BaBr2·2H2O (C2/c) by r2SCAN => shortest O–H bond length 0.98 Å, shortest H–Br bond length 2.38 Å, shortest Ba–O bond length 2.80 Å
Tl3ThBr7 (Cm) by r2SCAN+rVV10 => shortest Th–Br bond length 2.84 Å, shortest Tl–Br bond length 3.10 Å
InCl3 (C2/m) by r2SCAN+rVV10 => shortest In–Cl bond length 2.53 Å
MgMnSi2O6 (C2/c) by r2SCAN+U => shortest Si–O bond length 1.59 Å, shortest Mg–O bond length 2.00 Å, shortest Mn–O bond length 2.10 Å
cryolite-type sodium hexafluoronickelate(III) by r2SCAN+U => shortest Ni–F bond length 1.90 Å, shortest Na–F bond length 2.21 Å
Hf2GaN (P63/mmc, hexagonal) by r2SCAN => shortest Hf–N bond length 2.24 Å, shortest Hf–Ga bond length 2.87 Å
Sr2Cu2ZrS5 (C2/m, monoclinic) by r2SCAN => shortest Cu–S bond length 2.30 Å, shortest Zr–S bond length 2.58 Å, shortest Sr–S bond length 2.93 Å
HfNi4As2 (P42/mnm) by r2SCAN => shortest Ni–As bond length 2.32 Å, shortest Hf–As bond length 2.81 Å